Crystal & System & Method & Remark & log10 of the net rate per site in s⁻¹ at 150 °C, ignoring competing reactions & log10 of the net rate per site in s⁻¹ at 250 °C, ignoring competing reactions & log10 of the net rate per site in s⁻¹ at 350 °C, ignoring competing reactions & log10 of the net rate per site in s⁻¹ at 450 °C, ignoring competing reactions \\
\hline
a-SiO₂ slab with 4.1 surface OH per nm² & reaction OH* + Si(OH)(OtBu)3 → C12H27O4Si* + H2O (Si(OH)(OtBu)3 = tris(tert-butoxy)(hydroxy)silane), cell footprint 1.45 nm², gas pressure set to 10 Pa & transition-state theory on HSE06-D3(BJ)//r2SCAN+rVV10 & r2SCAN+rVV10 missed its lab check on sticking probabilities; one patch of a glass that a learned potential made; the slab has a lower form; with estimated vibrations & -5.2 & -2.6 & -2.6 & -2.7 \\